Task: estimate the HSE06 result for NaRuO3 (Pnma).
Answer: atomic volume 10.6 Å3/atom

Q: What does r2SCAN+rVV10 give for Lu$_{2}$HgSiO$_{6}$ (P4$_{2}$/nnm)?
A: The theoretical minimum direct energy gap is 1.88 eV.